## Sc adsorbed on free-standing single-layer 2H-WSe2
HSE results
remark: the same atoms are lower as another defect; such sites, shapes and spins missed their lab check
vertical distance of Sc above the outermost atomic plane, charge +1: 1.80 Å
Q_B(Sc) at q = +1: 1.16 e
μ_spin, net, at charge 0: 3 μB
separation between the Sc atom and its closest neighbour, Se, for q = 0: 2.68 Å
vertical distance of Sc above the outermost atomic plane, charge 0: 1.87 Å
Q_B(Sc) at q = 0: 0.90 e